When the net reaction Pt(PF3)4(gas) + 4 H2O2(gas) → Pt(solid) + 4 POF3(gas) + 4 H2O(gas) is calculated with rev-vdW-DF2 (remark: this method missed its lab check, putting depositions too far uphill), the electronic reaction energy is -13.48 eV, the reaction free energy with each gas at 1 bar (200 °C) is -15.40 eV, the reaction free energy with each gas at 1 bar (300 °C) is -15.77 eV and the reaction free energy with each gas at 1 bar (400 °C) is -16.12 eV.